crystal; space group; case; method; remark; principal ⁴⁷Ti hyperfine value (smallest in size) [MHz]; principal ⁴⁷Ti hyperfine value (middle in size) [MHz]; principal ⁴⁷Ti hyperfine value (largest in size) [MHz]; core-polarization part of the isotropic ⁴⁷Ti hyperfine coupling [MHz]
anatase TiO2; I41/amd; vanadium (V, which isn't a vacancy) on Ti's site, charge +2, spin 1/2, about C1 symmetry, nucleus: Ti with 6 O at 1.88 to 2.23 Å, 2.23 Å from the atom with the most spin; hybrid DFT (HSE06); "hardly checked against measurements for such a metal; a lower, rearranged state exists"; 2.00; 2.02; 2.22; -0.49